First-principles data

Calculations on trigonal NiAuBi$_2$ (P-3m1) with r²SCAN yield a field gradient Vzz (Ni) of -2.98 ×10²¹ V/m², a field gradient's asymmetry (Ni) of 0.00, a quadrupole coupling size (Ni) of 11.7 MHz, a highest NQR line (Ni) of 5.84 MHz, a field gradient Vzz (Bi) of 4.88 ×10²¹ V/m² and a field gradient's asymmetry (Bi) of 0.00.